crystal, space group, theory, density ρ [g/cm^3], energy relative to competing phases [meV atom⁻¹], E_coh [eV per atom], Fermi-level density of states [per eV per atom]
tetragonal Pd₁₂GaBi₃, #123, r²SCAN, 12.34, 14, 3.96, 0.48